Computed values

| crystal | symmetry | case | functional | magnetic moment of In (in the lowest state) [μB] | relaxation volume (in the lowest state) [Å³] | shortest In-Zr distance (in the lowest state) [Å] |
|---|---|---|---|---|---|---|
| Zr | P63/mmc | In migration by the vacancy mechanism, on Zr's site, paired with a vacancy of Zr | r2SCAN | 0 | -12.7 | 3.14 |